First-principles data

GeTi3O8 [P312] was studied in r²SCAN (remark: doubtful), where its hole mass (harmonic mean over directions) equals 2.231 m_e.
Within r²SCAN, AlBN2 [P3m1] (-3% biaxial strain in the (0001) plane) is found to have a hole mass (harmonic mean over directions) of 1.059 m_e, an energy relative to the unstrained cell of 30.81 meV/atom and a mean in-plane stress, positive in tension of -21.38 GPa.